Within r2SCAN+rVV10, a surface Ir atom (bonded to H and 9 Ir; 0.1 Å above the adsorbate-free surface's top heavy atom) beside the adsorbed product of the step GeH4 → GeH3* + H* on clean Ir(111) (adsorption density 0.98 nm⁻²) (remark: the product may have lower forms) is found to have a bond length Ir-H of 1.59 Å, a shortest bond length Ir-Ir of 2.71 Å and a longest bond length Ir-Ir of 2.74 Å.